First-principles data

[BKS (force field)] high quartz (silica): energy relative to the P6422 phase = 0.00 meV atom⁻¹